DFT results

## an N vacancy near the interface of pseudomorphic Al0.25Ga0.75N on GaN(0001), 1.6 Å into the Al0.25Ga0.75N from interface 2, the N face, (000-1), of GaN against Al0.25Ga0.75N, at a site bonded to 1 Al + 3 Ga
HSE results
remark: one site in one model; a metastable level; this method missed its lab check
vertical level above valence band of GaN (charge +3 to +2): 1.51 eV
relaxation energy after the vertical transition (charge +3 to +2): 1.01 eV
vertical level above valence band of GaN (charge +2 to +3): -0.40 eV
relaxation energy after the vertical transition (charge +2 to +3): 0.90 eV
mass-weighted displacement ΔQ between the charge states (+3/+2): 3.9 amu^½ Å

## an N vacancy near the interface of Al2O3 on GaN(0001), 6.1 Å into the GaN from interface 2, the N face, (000-1), of GaN against Al2O3, at a site bonded to 4 Ga
HSE results
remark: one site in one model; this method missed its lab check
vertical level above valence band of GaN (charge +1 to 0): 3.72 eV
relaxation energy after the vertical transition (charge +1 to 0): 0.68 eV
vertical level above valence band of GaN (charge 0 to +1): 2.20 eV
relaxation energy after the vertical transition (charge 0 to +1): 0.84 eV
mass-weighted displacement ΔQ between the charge states (+1/0): 3.2 amu^½ Å

## N vacancy in the near-interface region of Si3N4 on polar-face GaN, 3.9 Å into GaN from interface 1, Ga-face GaN (0001) / Si3N4, 4-fold Ga coordination
HSE results
remark: one site in one model; this method missed its lab check
vertical level above valence band of GaN (charge +1 to 0): 3.44 eV
relaxation energy after the vertical transition (charge +1 to 0): 0.62 eV
vertical level above valence band of GaN (charge 0 to +1): 2.17 eV
relaxation energy after the vertical transition (charge 0 to +1): 0.65 eV
mass-weighted displacement ΔQ between the charge states (+1/0): 2.4 amu^½ Å